We ran DFT-HSE06 on Ru on Ta's site in B-Ta2O5 (C2/c) and found that its maximum stable charge state, q_max is 3 e and its lowest thermodynamically stable charge state is -3 e. When palladium replacing tungsten in 2H-WSe₂ is calculated with DFT-HSE06, the maximum stable charge state, q_max is 1 e. When C on O's site in tetragonal PbTiO3 (P4mm) (on the 2c site with 2 Ti neighbours at a mean 1.97 Å) is calculated with DD-RSH-CAM (remark: a further charge may be stable), the maximum stable charge state, q_max is 4 e and the lowest thermodynamically stable charge state is -2 e. When lanthanum replacing silicon in ordered Ge₀.₂₅Si₀.₇₅ (P-4m2, tetragonal) (ordered alloy, host site 2g (neighbors: 2 × Si, 2 × Ge, ⟨d⟩ = 2.38 Å)) is calculated with DFT-HSE06 (remark: this method missed its lab check), the maximum stable charge state, q_max is 1 e and the lowest thermodynamically stable charge state is -1 e. When a chlorine interstitial in C-type Sc₂O₃ is calculated with DD-RSH-CAM (remark: a lower state may be missing; a further charge may be stable; this method missed its lab check), the maximum stable charge state, q_max is 3 e and the lowest thermodynamically stable charge state is -1 e. When In on Zr's site in ZrO2 (Pca21) is calculated with r2SCAN with HSE06 band edges (remark: this method missed its lab check), the maximum stable charge state, q_max is 1 e and the lowest thermodynamically stable charge state is -1 e. When chromium replacing barium in rhombohedral BaTiO₃ is calculated with DFT-HSE06 (remark: a further charge may be stable; a charge may not be stable; this method missed its lab check), the maximum stable charge state, q_max is 4 e. When a lithium interstitial in CuAu-ordered Ga₀.₅Al₀.₅As (P-4m2, tetragonal) (atomically ordered alloy) is calculated with r2SCAN with HSE06 band edges (remark: a lower state may be missing), the maximum stable charge state, q_max is 1 e and the lowest thermodynamically stable charge state is 0.00 e. When interstitial Ti in zinc-blende CdS (F-43m) is calculated with r2SCAN with HSE06 band edges (remark: a lower state may be missing; a further charge may be stable), the maximum stable charge state, q_max is 4 e and the lowest thermodynamically stable charge state is 1 e. We ran r2SCAN with HSE06 band edges on W on Zr's site in HfZrO4 (P21) (an ordered alloy) and found that its maximum stable charge state, q_max is 2 e. When phosphorus replacing germanium in argutite (GeO₂) is calculated with DFT-HSE06 (remark: a further charge may be stable; this method missed its lab check), the maximum stable charge state, q_max is 1 e and the lowest thermodynamically stable charge state is 0.00 e. We ran r2SCAN with HSE06 band edges on a boron interstitial in 4H-SiC (P6₃mc, hexagonal) (remark: a lower state may be missing) and found that its maximum stable charge state, q_max is 3 e and its lowest thermodynamically stable charge state is -1 e. We ran DD-RSH-CAM on a carbon interstitial in YAG (Y₃Al₅O₁₂) (remark: a lower state may be missing; this method missed its lab check) and found that its maximum stable charge state, q_max is 4 e and its lowest thermodynamically stable charge state is -2 e. We ran DD-RSH-CAM on a chlorine interstitial in alpha-Ga₂O₃ (R-3c, rhombohedral) (remark: a lower state may be missing; a further charge may be stable; this method missed its lab check) and found that its maximum stable charge state, q_max is 5 e. When Zn_W defect in a free-standing 2H-WS₂ monolayer is calculated with DFT-HSE06, the highest thermodynamically stable charge state is 1 e and the minimum stable charge state is -1 e. We ran r2SCAN with HSE06 band edges on indium replacing silicon in Si₂CN₄ (Aea2, orthorhombic) (remark: a further charge may be stable; this method missed its lab check) and found that its maximum stable charge state, q_max is 0.00 e.